Simulation summary

Calculations on a bilayer of HfSSe (Se-Hf-S from the bottom) on GaSe in AbbA CaB stacking (sites lettered from the bottom, anions in capitals, strained to a common lattice) with LDA (remark: not checked against measurements) yield an energy difference from the AbbA BcA-stacked bilayer of 18.07 meV per unit cell, a van der Waals gap (distance between facing atomic planes) of 3.082 Å, a potential step (top vacuum minus bottom vacuum) of 93.9 mV, an ω_shear (rigid layers) of 11.3 cm-1 and a rigid-layer LBM frequency of 26.7 cm-1.